Simulation summary

* PdAuAgSn (I-4m2, no. 119): PET-OMat-S (machine-learned potential) (remark: doubtful: it relaxed to a cell whose proportions differ from the given one's by over 8%; without LO-TO splitting) highest phonon wavenumber at q = 0 (without LO–TO splitting) 127 1/cm